Simulation summary

With PBEsol+U, we obtain for Y2B (space group R-3m) a DOS within ~0.2 eV of E_F of 1.766 states/eV per atom and an average electron speed at the Fermi level of 1.791 10⁵ m/s.
Calculations on Zn2LaSrSb2 (space group P-3m1) (lattice parameters set to SrLaCu2Sb2 values) with PBEsol yield a DOS within ~0.2 eV of E_F of 0.566 states/eV per atom, a direction-averaged Drude plasma frequency of 3.383 eV, a basal-plane Drude plasma energy ħω_p of 3.398 eV, a ρ_0λ averaged over transport directions of 19.93 10⁻¹⁶ Ω m² and an in-plane ρ_0 × λ (⊥ c) of 21.11 10⁻¹⁶ Ω m².
With r2SCAN, we obtain for IrNiRu2Sr2As4 (space group C222) (-1.2% (010) biaxial strain) a DOS within ~0.2 eV of E_F of 0.511 states/eV per atom, a strain energy of 2.812 meV/atom and a direction-averaged in-plane stress σ_ip (positive for tension) of -1.934 GPa.
Calculations on NiCoIr2 (space group C2/m) with r2SCAN yield a DOS within ~0.2 eV of E_F of 0.997 states/eV per atom, an average electron speed at the Fermi level of 3.952 10⁵ m/s, a spin polarization ratio near the Fermi energy of -20.44 % and a largest local spin magnetic moment μ_spin of 2.096 μB.
With r²SCAN+SOC, we obtain for SnHg3S2Te2 (space group P3m1) (at 6 gigapascals) a DOS within ~0.2 eV of E_F of 0.156 states/eV per atom.
Calculations on RhZr2Mg (space group P4mm) (uniaxial [110] strain of +1.5%, laterally clamped) with WC yield a DOS within ~0.2 eV of E_F of 0.528 states/eV per atom and an average electron speed at the Fermi level of 3.858 10⁵ m/s.
Calculations on rhombohedral ScCuO2 with r2SCAN yield a DOS within ~0.2 eV of E_F of 0.732 states/eV per atom, an average electron speed at the Fermi level of 2.067 10⁵ m/s, a spin polarization ratio near the Fermi energy of -63.75 % and a largest local spin magnetic moment μ_spin of 0.796 μB.
Calculations on Zn3AuSc3Si2 (space group P-62m) with LDA yield a DOS within ~0.2 eV of E_F of 0.243 states/eV per atom.
Calculations on WVS2Se2 (space group Cm) with rVV10 yield a DOS within ~0.2 eV of E_F of 0.567 states/eV per atom.
Calculations on ZnPtSr2 (space group R3m) with r2SCAN yield a DOS within ~0.2 eV of E_F of 0.548 states/eV per atom and an average electron speed at the Fermi level of 5.264 10⁵ m/s.
Calculations on Al3Ru4Nb (space group Pmmm) with r2SCAN yield a DOS within ~0.2 eV of E_F of 0.517 states/eV per atom.
With LDA, we obtain for InAgIrZr (space group F-43m) a DOS within ~0.2 eV of E_F of 0.718 states/eV per atom and an average electron speed at the Fermi level of 3.752 10⁵ m/s.